AlRh in Pm3̄m, vacancy-mediated Os diffusion, Os substituting for Al together with an Al vacancy as the initial state, whose lowest-energy solute-vacancy complex places Os on an Rh site
functional: PBEsol on r2SCAN geometries
remark: not checked against measurements; an upper bound; activation energies built on it missed their lab check
migration barrier (in all three dimensions): 2.53 eV
top of the highest hop in which the guest moves (above the lowest guest-vacancy pair): 2.14 eV